compound, symmetry, case, functional, remark, result
ordered Hf0.5Zr0.5O2, #7, "F_O–Y_Hf center, alloy with ordered site occupancies, energetically preferred defect structure taken separately for each charge", r2SCAN meta-GGA, not checked against measurements, "relaxation volume (charge -2, Fermi level at the valence band top) 11.7 Å³; relaxation volume (charge -2, Fermi level at the conduction band bottom) 7.6 Å³; slope of the formation energy with tensile biaxial strain in the (001) plane (charge -2, Fermi level at the valence band top) -110 meV/%; slope of the formation energy with tensile strain under uniaxial stress along [100] (charge -2, Fermi level at the valence band top) 16 meV/%"
[B(H3SiO4)2(OH)] dissolved in water, -, "trigonal planar, singlet, ligand bound by 2 O, protonated at O ×6; ligand, in any protonation state: silicate", ωB97M-V/SMD//B3LYP-D4 with no outer waters, -, Wiberg bond order from B to the ligand's O 0.95; Wiberg bond order from B to hydroxide 1.03
Mg on Ga's site with added H near the interface of Si3N4 on the polar faces of GaN, -, "Si3N4/GaN interface 1, gallium-polar (0001) orientation of the GaN, 3.2 Å into the GaN", r2SCAN meta-GGA, one site in one model; its depth differs with its charge; not checked against measurements, binding energy (positive if bound) relative to interstitial H 4.9 Å into the GaN (Fermi level at the VBM of GaN) 1.59 eV; binding energy (positive if bound) relative to interstitial H 4.9 Å into the GaN (Fermi level at mid-gap of GaN) 1.59 eV; binding energy (positive if bound) relative to interstitial H 4.9 Å into the GaN (Fermi level at the CBM of GaN) 1.59 eV
ZrB2, #191, "Fe impurity, Δμi ≤ 0 and vacancy E_f ≥ 0 as the only bounds on the rich limits, no limits from other compounds", RPBE on r²SCAN geometries, not checked against measurements; may not be converged with the cell's size; this route is in doubt, "equilibrium activation energy of diffusion as an interstitial, from its most stable site (Zr-rich) 5.85 eV; equilibrium activation energy of diffusion as an interstitial, from its most stable site (B-rich) 7.50 eV"
alpha-quartz SiO2, -, "As_Si–Zr_Si center, total magnetic moment 1 μB for q = 0 and 0 μB for q = -1", r²SCAN + one-dimensional multiphonon theory with HSE06 coupling, "one charge is never the lowest (negative U); such values missed their lab check badly, and real capture can be far faster", direct multiphonon capture cross-section at 300 K (electron capture at charge 0) 6.7e-19 cm²
amorphous In-Ga-Zn oxide (In:Ga:Zn = 2:3:1), -, "In atom (bonded to 6 O; 2.77 Å from the defect) at interstitial H (charge -1; as a hydroxyl; nearest metals Ga at 2.5 Å, In at 2.7 Å, In at 2.8 Å, In at 3.0 Å and Ga at 3.0 Å)", r2SCAN meta-GGA, "such values missed their lab check, which had only other elements; a learned potential made the glass; it may ionize in a larger cell; metals trap two of the electrons, and in HSE06 such forms are almost never as stable as charge +1", quadrupole coupling C_Q of ¹¹⁵In 275 MHz; field-gradient asymmetry η 0.34
a-In–Ga–Zn–O with cation ratio In:Ga:Zn = 3:2:1, -, "Ga atom (with a share of the trapped electrons; neighbours O at 1.89, 1.93 and 1.93 Å; nearest metal Zn at 2.51 Å; 1.71 Å from the defect) at an O vacancy (charge 0; the missing O was bonded to 1 Ga and 3 Zn; nearest metals Zn at 1.6 Å, Ga at 1.7 Å, Zn at 2.3 Å, Zn at 2.5 Å and In at 3.2 Å)", HSE06 ΔSCF on r²SCAN geometries, not checked against measurements; a learned potential made the glass, core-level Ga 2p binding-energy shift (relative to its element's mean in the defect-free film) -0.82 eV
amorphous In-Ga-O with In:Ga = 1:5, -, "O atom (neighbours Ga at 1.78 Å (which has 4 O), Ga at 1.98 Å (5 O), In at 2.11 Å (6 O)), sample 3, generated by quenching, no defect introduced, smeared by 1 eV, energy axis anchored to the peak position measured for ZnO", r²SCAN with half a core hole, such values missed their lab check; a learned potential made the glass, onset of the O K-edge absorption (where the cross-section reaches 0.25 Mb) 532.39 eV; centroid of the O K-edge absorption (over 528 to 548 eV) 539.19 eV; peak energy of the O K-edge absorption (1st of 4 peaks) 534.3 eV; peak energy of the O K-edge absorption (2nd of 4 peaks) 537.8 eV; peak energy of the O K-edge absorption (3rd of 4 peaks) 541.7 eV; peak energy of the O K-edge absorption (4th of 4 peaks) 544.4 eV